Q: What does PBEsol give for AgNbS₃ in R3 (R3 order with 50% unlike pairs)?
A: The relative energy vs. R3c ordering is -44.91 meV/atom.

Task: estimate the PBEsol result for GaAlO3 in R32 (R32 order with 75% unlike pairs).
Answer: relative energy vs. R3c ordering 6.940 meV/atom